DFT results

ordered Sn$_{0.5}$Si$_{2.5}$C (space group No. 25) by LDA => DOS within ~0.2 eV of E$_F$ 0.285 states/eV per atom
VSn$_2$Se$_6$ (space group No. 12), uniaxial strain ∥ [010]: +3% by MS-PBEl => DOS within ~0.2 eV of E$_F$ 0.318 states/eV per atom, spin polarisation in the vicinity of the Fermi level 62.78 %, largest on-site spin moment 1.529 μ_B
Cu$_4$AgGa (space group No. 65), in the Au$_4$AgGa lattice by LDA (VWN) => DOS within ~0.2 eV of E$_F$ 0.354 states/eV per atom
CrNi$_3$S$_4$ (space group No. 215) by TASK => DOS within ~0.2 eV of E$_F$ 1.085 states/eV per atom